First-principles data

Calculations on the (101̄2) surface of Zr₂Se [P6₃/mmc, no. 194] with DFT (r2SCAN) yield a surface energy of 1.54 J/m2.
With r2SCAN+U+rVV10, we obtain for AgFe₂Cl₆ [C2, no. 5] (remark: the magnetic order is undecided) a largest atomic moment of 3.84 μB, a magnetisation of 0.05 T and a lead of parallel spins over the best other order of -18 meV per magnetic atom.
Calculations on BaPt2SnBi [P4/nmm] with DFT (r2SCAN) yield a density of 11.21 g/cm³, an energy above competing phases of 30 meV/atom, a cohesive energy of 4.55 eV/atom and a states at Fermi level of 0.49 per eV per atom.
Calculations on Np2Ir3Ge [P63/mmc] with DFT (r2SCAN) yield a mean energy of a set of vacancies of 1.83 eV.
Calculations on the (100) surface of InF [Pbcm] with r2SCAN+rVV10 yield a surface energy of 0.23 J/m2.
Calculations on Cu₂InAlS₄ [I4̄, no. 82] with DFT (r2SCAN) yield a bulk modulus of 80 GPa.
With a calculation of effective masses (r2SCAN on HSE06's structure, without spin-orbit coupling), we obtain for Li₁₃P₄N₁₀Br₃ [Fm3̄m, no. 225] a distance from the electrons' edge to the other spin's of 0.00 eV, an electrons' distance to the next band at their edge of 1.09 eV, a holes' least distance to the next band, among the states near their edge of 0.08 eV, a hole mass in the lightest direction of 3.57 mₑ, a hole mass in the heaviest direction of 3.57 mₑ and a distance from the holes' edge to the other spin's of 0.00 eV.
Calculations on the (110) surface of Na₂PdF₅ [C2/m, no. 12] with r2SCAN+rVV10 (remark: about 0.3 eV less on a face of like energy) yield a semilocal electron affinity of 5.23 eV and a semilocal ionisation energy of 6.42 eV.
With DFT (r2SCAN), we obtain for the (001) surface of NaMg₃₀AlO₃₂ [P4/mmm, no. 123] (remark: may be polar) a surface energy of 1.16 J/m2.
Calculations on Sr₇Mg₁₆PtO₂₄ [Fmm2, no. 42] with PBE0 yield a net magnetic moment of 0.00 μB/atom.
With r2SCAN+rVV10, we obtain for K₃Ca₂F₇ [I4/mmm, no. 139] a shear modulus of 23 GPa and a Young's modulus of 59 GPa.
Calculations on MgZn4S5 [P3m1] with hybrid DFT (HSE06) yield a theoretical least direct gap of 3.45 eV.
With hybrid DFT (HSE06), we obtain for Cu₃VTe₃Se [R3m, no. 160] a theoretical least direct gap of 1.48 eV and a theoretical band gap with spin-orbit coupling of 1.04 eV.
With the study of a defect (r2SCAN+rVV10, along one configuration coordinate), we obtain for Ge substituting for Te (Ge_Te) in ordered Mg₀.₂₅Cd₀.₇₅Te [P4̄3m, no. 215] a width of the defect's emission band at half its height, at 300 K of 0.32 eV and a defect's Huang-Rhys factor of 19.8.
Calculations on FeNbTe2 [P21/c] with r2SCAN+rVV10 yield a barrier to sliding of 4.27 meV/Å² and a barrier to sliding, at the harder gap if there are two of 4.27 meV/Å².
With r2SCAN+rVV10, we obtain for 2H-VS₂ a theoretical least direct gap of 0.80 eV.
Calculations on the (001) surface of ZrTiMo [I4mm, no. 107] (slab: large) with the study of adsorption in BEEF-vdW (on RPBE's structures) yield a spread of the adsorption energy of H over BEEF-vdW's ensemble of 0.05 eV.
Calculations on the (112) surface of Nd₃Ru₂B₂N₃ [I4/mmm, no. 139] with DFT (r2SCAN) yield a surface energy of 1.27 J/m2.
Calculations on Sr₂Zn₂As₃ [C2/m, no. 12] with hybrid DFT (HSE06) yield a theoretical least direct gap of 0.72 eV and a theoretical band gap with spin-orbit coupling of 0.66 eV.
With r2SCAN+rVV10, we obtain for VTe₂ [C2/m, no. 12] (remark: the magnetic order is undecided) a net magnetic moment of 0.43 μB/atom.
Calculations on an interstitial Zn atom (Znᵢ) in Al₂BiP [I4̄2d, no. 122] with the study of a defect (r2SCAN+rVV10, against HSE06's band edges) yield a defect's formation energy in mid-gap, under the growth that favours it of 1.80 eV and an interstitial's formation energy in mid-gap, from its element of 1.80 eV.
Calculations on Hg₈Cd₇CrTe₈S₈ [P1, no. 1] with r2SCAN+rVV10 yield a density of 6.58 g/cm³, an energy above competing phases of 133 meV/atom and a cohesive energy of 2.35 eV/atom.
Calculations on Sc₃Co₇B₂ [R3̄m, no. 166] with DFT (r2SCAN) yield a bulk modulus of 163 GPa.
With DFT (r2SCAN), we obtain for Ba3Zr2S7 [I4/mmm] a net magnetic moment of 0.00 μB/atom.